[r2SCAN] orthorhombic Y2MnRe3Al4C2 (Fmmm, no. 69) (remark: without LO-TO splitting): highest Γ-point phonon frequency = 808 cm⁻¹
[PBEsol] Ru3Cu2Ag (P3m1): lowest q = 0 optical phonon frequency ν_opt (minus sign if imaginary) = 52.14 cm⁻¹
[r2SCAN] hexagonal titanium monoselenide (P-6m2, no. 187): lowest q = 0 optical phonon frequency ν_opt (minus sign if imaginary) = 254.5 cm⁻¹
[r2SCAN] SrNbP2O8 (C2/m): lowest q = 0 optical phonon frequency ν_opt (minus sign if imaginary) = 31.03 cm⁻¹